Calculations on the Be–O complex (BeAl–ON) in wurtzite AlN (charge 0, atom: Al with 1 O at 1.84 Å and 3 N at 1.87 to 1.88 Å, 1.8 Å from the defect) with r2SCAN meta-GGA yield an Al Bader charge q (ground state) of 2.41 e and a change in Al Bader charge relative to the perfect crystal of 0.01 e.
With r2SCAN ΔSCF on r2SCAN+rVV10 geometries, we obtain for a Si atom (in C3H9ClSbSiTe; bonded to 3 C and Te) of the adsorbed product of the step O-SbCl2* + Te(SiMe3)2 → O-SbCl(Te(SiMe3))* + SiMe3Cl (earlier: SbCl3 binds at O-H and loses Cl as HCl) on α-cristobalite SiO2(101) with 4.9 single silanols per nm² (coverage 0.61 per nm²) (remark: its lab check passed, but had no case like this; the product may have lower forms) a Si 2p3/2 CLS in the initial-state approximation, relative to the substrate peak of -1.92 eV.
Calculations on an In atom (bonded to 6 O; 3.99 Å from the defect) at interstitial H (charge -1; as a hydroxyl; nearest metals Zn at 2.5 Å, Zn at 2.5 Å, In at 2.6 Å, In at 2.9 Å and In at 3.1 Å) in amorphous InZnO_x (In/Zn = 1/1) with r2SCAN meta-GGA (remark: such values missed their lab check, which had only other elements; a learned potential made the glass; it may ionize in a larger cell; metals trap two of the electrons, and in HSE06 such forms are almost never as stable as charge +1; includes a lasting rearrangement of the glass) yield a QCC C_Q for In-115 of 208 MHz and an EFG tensor asymmetry of 0.27.
With HSE06 + one-dimensional multiphonon theory, we obtain for Hg on Ti's site in rutile TiO2 (P42/mnm) (net spin 1 μB at charge -1 and 0 μB at charge -2) (remark: one charge is never the lowest (negative U); depends on the cell's size; such values missed their lab check badly, and real capture can be far faster) a direct multiphonon electron capture cross-section at 300 K, charge state -1 of 1.6e-23 cm², a direct multiphonon electron capture cross-section at 150 K, charge state -1 of 1.7e-24 cm², a direct multiphonon electron capture cross-section at 450 K, charge state -1 of 1.6e-22 cm², a nonradiative electron capture coefficient at 300 K, direct multiphonon emission, for a center initially in charge state -1 of 2e-16 cm³/s and a thermal activation energy of σ_n near 300 K, electron capture at q = -1 of 0.13 eV.
Calculations on an O atom (bonded to 4 Zn at 1.96 to 2.04 Å) in amorphous In-Ga-Zn oxide (In:Ga:Zn = 1:3:6) (defect-free, quenched sample 5) with r2SCAN with semicore states (remark: such values missed their lab check; a learned potential made the glass) yield an electric quadrupole coupling constant C_Q of the O-17 nucleus of -2.26 MHz.
With r2SCAN+rVV10, we obtain for the band of the C-C stretch of CH3 bonded to C (mixed with the rock of CH3 bonded to C; the 2nd highest in wavenumber of 3 such; one mode per cell) at the reacting site before the step O-H* + O-SiH2(NHtBu)* → (O)2SiH2* + tBuNH2 (earlier: SiH2(NHtBu)2 binds at O-H and loses NHtBu as tBuNH2) on amorphous InGaZnO4 with a surface OH density of 6.9 nm⁻² (computational cell 1.2 nm² in area) (remark: such values missed their lab check in r2SCAN+rVV10; one small patch, and a learned potential made the glass) an ω_harm of 919 cm-1 and a harmonic frequency ω of the deuterated analog (D for H) of 734 cm-1.
Calculations on a surface Zn atom (bonded to 3 O, and to O of the adsorbate; 1.4 Å below the adsorbate-free surface's top heavy atom) beside the adsorbed product of the step OH* + EtOH → OEt* + H2O on hydroxylated wurtzite ZnO(0001) surface with 5.6 OH per nm² in bridge sites (coverage 0.92 × 10¹⁴ cm⁻²) with r2SCAN+rVV10 (remark: the slab has an unscreened polarization field; the product may have lower forms) yield a shortest Zn–O bond length of 1.94 Å, a maximum bond distance r_max(Zn–O) of 1.95 Å and a d(Zn–O_ads) of 2.09 Å.
Calculations on a surface O atom (bonded to 2 Hf, and to Hf of the adsorbate; 0.7 Å below the adsorbate-free surface's top heavy atom; one of 2 alike) beside the adsorbed product of the step O-Hf(NMe2)3* + H2O → O-Hf(NMe2)2(OH)* + HNMe2 (earlier: Hf(NMe2)4 binds at O-H and loses NMe2 as HNMe2) on hydroxylated monoclinic HfO2(001) surface (7.6 bridging OH/nm²) (coverage 0.95 × 10¹⁴ cm⁻²) with PBEsol ΔSCF on r2SCAN+rVV10 geometries (remark: its lab check passed, but had no case like this; the product may have lower forms) yield an O 1s binding energy (referenced to the vacuum level of the adsorbate-free surface, calibrated to one measured line) of 534.95 eV and a XPS chemical shift of O 1s from the substrate component of -0.45 eV.
With r2SCAN meta-GGA, we obtain for Zn at the Σ9 (114)[1-10] symmetric tilt boundary in body-centred cubic W (solute coverage of 1.17 nm⁻²) (remark: this method missed its lab check) a segregation energy at the most favorable segregation site, referenced to the lowest-energy bulk W site (negative means segregation is favorable) of -0.97 eV.
Calculations on Ga on Al's site near the interface of amorphous Al2O3 on amorphous InGaZnO4 (0.4 Å into the amorphous Al2O3 from interface 2, at a site bonded to 4 O) with HISS (remark: one site in one model; shallow levels aren't counted) yield an equilibrium charge state over the entire bandgap of amorphous InGaZnO4 of 0.00 e.
With HSE06 on r2SCAN geometries, we obtain for the recoil ejection of Sb from the surface of bare GaSb(110) (kick along the outward normal to the Sb atom, which has 3 Sb-Ga bonds to the surface and is outermost, 1.58 nm² cell at 0 K) (remark: not checked against measurements) an energy to remove a neutral Sb atom to infinity without relaxation of 5.25 eV.
With G0W0@ωB97X-D3(BJ)//ωB97X-D3(BJ), we obtain for gaseous Si(tBu)F2 (name: (tert-butyl)difluorosilicon) (remark: not checked against measurements) an IE of occupied level 19, numbered from the top with degenerate levels merged of 22.7 eV, an IE of occupied level 20, numbered from the top with degenerate levels merged of 25.8 eV and an IE of occupied level 21, numbered from the top with degenerate levels merged of 37.1 eV.
With r2SCAN meta-GGA, we obtain for the C–N complex (CB–NB) in hexagonal BN (at the measured lattice, charge 0, C1 symmetry, local vibrational mode: the only one, mainly a stretch of N-C) (remark: may lie within the host's longitudinal optical band) a harmonic vibrational wavenumber of 1609 cm-1, a harmonic frequency with ¹³C substituted for ¹²C at the defect C atom of 1580 cm-1 and a harmonic LVM frequency for ¹⁵N instead of ¹⁴N at one nitrogen located 1.28 Å from the defect carbon of 1592 cm-1.
With HSE06 hybrid DFT, we obtain for the N–Si complex (NO–SiAl) in rhombohedral AlLaO3 (lowest-energy structure taken separately for each charge) (remark: rough, as the host's stress is far from linear; the supercell may bias an open shell's anisotropy; not checked against measurements) a CTL (+4/+1) referenced to the valence band edge, cell volume changed hydrostatically by -1.5% of 1.148 eV, a CTL (+4/+1) referenced to the valence band edge, cell volume changed hydrostatically by +1.5% of 1.366 eV, a (+4/+1) charge transition level above the VBM at +2% biaxial strain in the (001) plane of 1.407 eV and an ε(+4/+1) − E_VBM for the lowest-energy orientation under [100] uniaxial stress at -1% strain of 1.160 eV.
With r2SCAN meta-GGA, we obtain for He on an interstitial site at the 90° Lomer dislocation in C (Fd-3m) (Burgers vector 1/2⟨110⟩, line along ⟨110⟩, glide plane (001), core structure: 5/7 ring, one defect per 10.1 Å of line) (remark: this method missed its lab check in Si; the crystal between the cell's cores is strongly sheared) an E_b to the dislocation (E_b > 0 attractive), E_F − E_VBM = 0.05 eV of 3.51 eV and an E_b to the dislocation (E_b > 0 attractive), E_F − E_VBM = 3.5 eV of 3.67 eV.
Calculations on the Hf–vacancy complex (HfGe–VGe) in alpha-quartz GeO2 (P3_121) (charge -1, spin 1/2, about C1 symmetry, nucleus: O with 1 O at 1.31 Å and 1 Hf at 2.57 Å, part of the defect and with the most spin) with HSE06 hybrid DFT yield a smallest-magnitude principal value of the ¹⁷O hyperfine tensor of 60.5 MHz, an intermediate-magnitude principal value of the ¹⁷O hyperfine tensor of 63.8 MHz, a largest-magnitude principal value of the ¹⁷O hyperfine tensor of -280 MHz and a core-polarization contribution to the ¹⁷O isotropic hyperfine coupling constant of 95.5 MHz.
Calculations on the ligand transfer Cl* + Al(CH3)3 → CH3* + AlCl(CH3)2, which hands CH3 to a top Cu atom (originally bonded to 3 Cl) on (110) CuCl (periodic surface cell, 1.60 nm² in area) with ωB97M-V//r2SCAN+rVV10 (remark: not checked against measurements; the whole slab distorted, so it may not be the real surface) yield an E(most strongly bound state found) − E(separated reactants) of -0.72 eV.
With HSE06-D3(BJ)//r2SCAN+rVV10, we obtain for the reaction Te (adatom) + Sb (top layer) → Te (top layer) + Sb (adatom) (an adatom's exchange into the top layer) on unpassivated clean GaSb(110) surface (slab model with a 1.58 nm² lateral cell) (remark: not checked against measurements) a reaction energy of -0.27 eV.
With HSE06 hybrid DFT, we obtain for N substituting for O (NO) in cubic Sc2O3 (net spin moment: 1 μB for charge +2, 0 μB for charge +1) a (+2/+1) charge transition level above the VBM of 1.87 eV and a (+2/+1) charge transition level below the CBM of 3.83 eV.
Calculations on Ruddlesden-Popper Sr4Hf3O10 ((001) film at 0% biaxial strain, space group P21/c, the ideal Ruddlesden-Popper cell's axes a ≤ b) with DFT (PBEsol) (remark: not checked against measurements; the Ruddlesden-Popper cell can't hold tilts that may lower it) yield a lattice constant a of 4.079 Å, a cell length b of 4.079 Å, a unit cell parameter c of 28.902 Å, a formula-unit volume of 240.42 Å^3, an average bond angle at the anions bridging octahedra of 157.7 ° and a largest departure of a unit-cell angle from 90° of 0.3 °.
Calculations on the vacancy–H complex (V_Sn–H_i) in alpha-SnO (P4/nmm) (charge -1, C1 but nearly Cs symmetry, local vibrational mode: the 2nd highest of 3, a bend or wag of H across its bond to O) with HSE06 at r2SCAN's lattice yield a harmonic vibrational wavenumber of 783 cm-1.
Calculations on the ligand transfer F* + AlCl(CH3)2 → Cl* + AlF(CH3)2, which hands Cl to a top Al atom (originally bonded to 5 F) on α-AlF3(11-20) (1.39 nm² cell) with ωB97M-V//r2SCAN+rVV10 (remark: not checked against measurements) yield an E(most strongly bound state found) − E(separated reactants) of -2.44 eV and a ΔE_reaction, most strongly bound state found to noninteracting products of 2.46 eV.
With detailed balance with unit sticking on r2SCAN+rVV10//rev-vdW-DF2, we obtain for CH3NH2 adsorbed on Pt(111) (remark: the same calculation in rev-vdW-DF2 missed its lab check on binding energies) a log10 k_des (s⁻¹) at 200 °C of 0.3, a log10 k_des (s⁻¹) at 300 °C of 3.1 and a log10 k_des (s⁻¹) at 400 °C of 5.0.
Calculations on Ni(CO)4/I-covered δ-Ni2Si(100) (b < a < c, Ni-terminated, 4.8 I/nm²) (slab area 1.05 × 10⁻¹⁴ cm² per cell) with optB88-vdW//rev-vdW-DF2 (remark: the same calculation in rev-vdW-DF2 missed its lab check on clean surfaces; the layer rearranges into a higher form than its reference, and a lower one may exist; it may split as it lands) yield an E_ads (negative if bound) of -1.91 eV.
With r2SCAN meta-GGA, we obtain for a Ga atom (bonded to 4 O; 3.72 Å from the defect) at an O vacancy holding two H (charge +2; as one H on metal and a hydroxyl; the missing O was bonded to 3 Ga; nearest metals Ga at 2.0 Å, Ga at 2.1 Å, Ga at 2.3 Å, Ga at 2.8 Å and Ga at 3.1 Å) in amorphous InGaO_x (In/Ga = 1/2) (remark: not checked against measurements; a learned potential made the glass; without the cell's charged background, about 0.2 eV higher per unit of positive charge; with the core hole its sign may differ) a Ga 1s BE shift (initial state only) vs. mean Ga BE of the defect-free film of 0.48 eV and an initial-state chemical shift of the Ga 1s XPS binding energy from the same atom's defect-free value of 0.34 eV.
With HSE06 hybrid DFT, we obtain for HfO2:Y (Pca2₁, Y on 6.25% of cation sites, 1.56% of O sites vacant for charge balance), dopants filling adjacent (010) cation planes in turn (unstrained Hf30Y2O63 supercell) an average low-frequency dielectric constant at constant strain of 21.3, a κ along the long axis a (static, fixed strain) of 18.5, a strain-clamped static dielectric constant ε_bb of 22.3 and an ε_cc(0) at fixed strain, c being the polar axis of 23.1.
With r2SCAN-D4//ωB97X-D3(BJ), we obtain for the gas-phase dissociative electron attachment e⁻ + Y(NEtMe)2(OH) → Y(NEtMe)(OH)⁻ + NEtMe (remark: not checked against measurements) a 0 K thermochemical limit for the reaction of 2.69 eV.
With r2SCAN meta-GGA, we obtain for HfO2, polar orthorhombic Pca21 structure, O sublattice 3.12% vacant with no charge compensation ((001) film at +2% biaxial strain, Hf32O62 cell, lowest unconstrained path found for polarization reversal in 32 formula units) (remark: not checked against measurements; the path passes a structure below both polar states; the saddle is unconfirmed; its saddle is one of uniform reversal; a path that begins at a vacancy wasn't tried) a polarization reversal barrier of 26.8 meV per formula unit.
With rev-vdW-DF2, we obtain for the band of the skeletal bend at C bonded to O and W (mixed with the skeletal bend at W bonded to five C and four Mo; skeletal bend at C bonded to three Mo, O and W; 3 modes per cell) at the reacting site after the step W(CO)6 → W(CO)5* + CO* on adsorbate-free Mo(110) (computational cell 1.1 nm² in area) (remark: such values missed their lab check in r2SCAN+rVV10; the product may have lower forms) an intensity-weighted average harmonic wavenumber of 489 cm-1.
Calculations on amorphous ZrB2 with one Zr atom replaced by Ti (averaged over sites) with r2SCAN meta-GGA (remark: a learned potential made the glass) yield a Bader charge of Ti of 1.37 e, a Ti Bader volume of 10.5 Å^3, an atomic magnetic moment of Ti of 0 μB and a minimum interatomic distance to Ti of 2.30 Å.
Calculations on an O atom (bonded to 1 In, 1 Ga and 1 Zn; 3.42 Å from the defect) at interstitial H (charge -1; as H on metal; nearest metals Zn at 1.8 Å, In at 1.9 Å, Ga at 2.6 Å, Ga at 3.0 Å and In at 3.0 Å) in a-InGaZnO (In:Ga:Zn = 3:2:1) with LAK on r2SCAN geometries (remark: such values missed their lab check; a learned potential made the glass; usually not the lowest form at this charge) yield an electric quadrupole coupling constant C_Q of the O-17 nucleus of 4.86 MHz.
With r2SCAN+rVV10, we obtain for the band of the rock of NH2 bonded to Si (the 3rd highest in wavenumber of 3 such; one mode per cell) at the reacting site after the step N-H* + Hf(NEtMe)4 → N-Hf(NEtMe)3* + HNEtMe on β-Si3N4(0001) covered with NH2 (6.0 nm⁻²) and NH (6.0 nm⁻²) (computational cell 1.5 nm² in area) (remark: such values missed their lab check in r2SCAN+rVV10; the product may have lower forms) an ω_harm of 829 cm-1 and a harmonic frequency ω of the deuterated analog (D for H) of 676 cm-1.